First-principles data

monoclinic Cd3Cr2Si4O14 (C2, monoclinic) by r2SCAN → net magnetization 0.3 μB/atom